{"compound": "α-cristobalite SiO2(101) with 4.9 single silanols per nm²", "system": "etch step (*O)3SiCl + HF(g) + H2O(g) → (*O)2SiClF + *OH + H2O(g) (HF breaking the Si-O back bond, with H2O as the proton's relay), 1.63 nm² cell", "method": "rev-vdW-DF2//r2SCAN+rVV10", "remark": "not checked against measurements", "E_coads (both molecules before reaction, negative when bound) [eV]": -1.31, "energy of reaction for infinitely separated reactants and products [eV]": 0.31, "reaction energy ΔE at the most favourable site found (isolated reactants to isolated products) [eV]": -0.36, "reaction energy before product desorption (relative to isolated reactants) [eV]": -0.16}
{"compound": "(100) surface of Si₀.₅Ge₀.₅ in the 2×1 reconstruction with one H at each end of every dimer", "system": "etch step (*Ge)(*GeH)(*Si)Si(OH) + H2O(g) + H2O(g) → (*Ge)(*GeH)Si(OH)2 + *SiH + H2O(g) (H2O breaking the Si-Si back bond, with a second H2O as the proton's relay), scission of the 2.36 Å bond at the Si center initially coordinated by one O (1.66 Å), one Si (2.36 Å) and two Ge (2.41, 2.47 Å), 1.22 nm² cell", "method": "HSE06-D3(BJ)//r2SCAN+rVV10 with a ωB97M-V cluster correction", "remark": "not checked against measurements; one random arrangement of the alloy", "E_coads (both molecules before reaction, negative when bound) [eV]": -0.88, "energy of reaction for infinitely separated reactants and products [eV]": -0.53, "reaction energy before product desorption (relative to isolated reactants) [eV]": -0.93, "E_des of the gaseous product [eV]": 0.39}
{"compound": "H-covered Ge(110) with one adatom bound to each topmost Ge", "system": "etch step (*Ge)(*GeH)2GeH + H2O(g) + H2O(g) → (*Ge)(*GeH)2Ge(OH) + H2(g) + H2O(g) (H2O replacing H, with a second H2O as the proton's relay), computational cell spanning 1.36 nm² in the surface plane", "method": "rev-vdW-DF2//r2SCAN+rVV10", "remark": "not checked against measurements", "E_coads (both molecules before reaction, negative when bound) [eV]": -0.51, "energy of reaction for infinitely separated reactants and products [eV]": -0.10, "reaction energy before product desorption (relative to isolated reactants) [eV]": -0.50, "total desorption energy of the two gaseous products [eV]": 0.40}
{"compound": "H-covered Si(110) with one adatom bound to each topmost Si", "system": "etch step (*Si)(*SiH)2SiH + H2O(g) + H2O(g) → (*Si)(*SiH)2Si(OH) + H2(g) + H2O(g) (H2O replacing H, with a second H2O as the proton's relay), computational cell spanning 1.25 nm² in the surface plane", "method": "rev-vdW-DF2//r2SCAN+rVV10", "remark": "not checked against measurements", "E_coads (both molecules before reaction, negative when bound) [eV]": -0.49, "energy of reaction for infinitely separated reactants and products [eV]": -0.61, "reaction energy before product desorption (relative to isolated reactants) [eV]": -0.91, "total desorption energy of the two gaseous products [eV]": 0.30}
{"compound": "(0001)-oriented β-Si₃N₄ capped with Cl and NH at respective areal densities of 6.0 and 6.0 per nm²", "system": "etch step (*N)2(*NH)SiCl + HF(g) + NH3(g) → (*N)2(*NH)SiF + HCl(g) + NH3(g) (HF replacing Cl, with NH3 as the proton's relay), computational cell spanning 1.50 nm² in the surface plane", "method": "HSE06-D3(BJ)//r2SCAN+rVV10 with a ωB97M-V cluster correction", "remark": "not checked against measurements", "E_coads (both molecules before reaction, negative when bound) [eV]": -0.79, "energy of reaction for infinitely separated reactants and products [eV]": -0.53}
{"compound": "amorphous-phase HfO₂, θ(F) = 6.7 nm⁻²", "system": "etch step *HfF4 + *O + HF(g) + HF(g) → *HfF4-F + *O-H + HF(g) (HF splitting its H-F bond over HfF4 and O, with a second HF as the proton's relay), Hf site with initial d(Hf–O) = 1.96, 2.03, 2.03 Å and d(Hf–F) = 2.16, 2.18, 2.25, 2.43 Å, 1.19 nm² supercell", "method": "ωB97M-V//r2SCAN+rVV10", "remark": "not checked against measurements; one patch of a glass that a learned potential made; one site of one small amorphous model; the surface is metastable, as it has a lower form", "E_coads of both molecules before reaction (negative if bound) [eV]": -1.61}